{"formula": "IrNiSb6", "sg": "C2/m, no. 12", "xc": "r2SCAN+rVV10", "states at the Fermi level [per eV per atom]": 0.39}
{"formula": "InFe2Y", "sg": "Pmma, no. 51", "xc": "DFT-r2SCAN", "states at the Fermi level [per eV per atom]": 0.61}
{"formula": "CdTlRb2Br6", "sg": "P2_1/c, no. 14", "xc": "r2SCAN+rVV10", "states at the Fermi level [per eV per atom]": 0.26}
{"formula": "NiCoP", "sg": "F-43m, no. 216", "xc": "DFT-r2SCAN", "states at the Fermi level [per eV per atom]": 0.41}
{"formula": "HgHf2", "sg": "I4/mmm, no. 139", "xc": "DFT-r2SCAN", "states at the Fermi level [per eV per atom]": 0.70}
{"formula": "Mg5BaGe2", "sg": "Immm, no. 71", "xc": "DFT-r2SCAN", "states at the Fermi level [per eV per atom]": 0.23}
{"formula": "VNbCAs", "sg": "P-3m1, no. 164", "xc": "DFT-r2SCAN", "states at the Fermi level [per eV per atom]": 0.46}
{"formula": "In8RhY2", "sg": "P4/mmm, no. 123", "xc": "DFT-r2SCAN", "states at the Fermi level [per eV per atom]": 0.36}